Computed values

| Compound | System | Functional | Remark | Isotropic component of the boron-11 hyperfine interaction [MHz] | A_dip(¹¹B) (A∥ = A_iso + 2A_dip) [MHz] |
|---|---|---|---|---|---|
| h-BN | O–vacancy defect pair (O_N–V_B), at the measured lattice, charge -1, spin 1/2, about C2v symmetry, nucleus: B with 3 N at 1.39 to 1.47 Å, 1.39 Å from the atom with the most spin, mean of 2 alike | r2SCAN on HSE06 geometries | in a test radical the isotropic part was over 25% off the all-electron value | -11.5 | 3.28 |